First-principles data

When gaseous PbMe (name: methyllead) is calculated with CCSD(T)//ωB97X-D3(BJ) (remark: not checked against measurements), the vertical ionization potential is 6.76 eV, the adiabatic ionisation energy is 6.76 eV, the vertical electron affinity is 0.63 eV, the adiabatic electron affinity (AEA) is 0.67 eV and the VDE of the anion is 0.69 eV.
When gaseous InMe(nPr) (name: methyl(propyl)indium) is calculated with ωB97M-V//ωB97X-D3(BJ) (remark: not checked against measurements), the vertical ionization potential is 6.65 eV, the adiabatic ionisation energy is 5.66 eV, the vertical electron affinity is 0.79 eV, the adiabatic electron affinity (AEA) is 1.24 eV and the VDE of the anion is 1.48 eV.
When gaseous IrMe(CO)2 (name: dicarbonyl(methyl)iridium) is calculated with B2GP-PLYP-D3(BJ)//ωB97X-D3(BJ) (remark: not checked against measurements), the vertical ionization potential is 8.91 eV, the adiabatic ionisation energy is 8.23 eV, the vertical electron affinity is 1.42 eV, the adiabatic electron affinity (AEA) is 1.77 eV and the VDE of the anion is 2.11 eV.
When gaseous RuH2(CO)2 (name: dicarbonyldihydridoruthenium) is calculated with PBE0-D3(BJ)//ωB97X-D3(BJ) (remark: not checked against measurements), the vertical ionization potential is 8.70 eV, the adiabatic ionisation energy to the rearranged cation is 8.16 eV, the vertical electron affinity is 0.91 eV, the adiabatic electron affinity (AEA) is 1.50 eV and the VDE of the anion is 3.50 eV.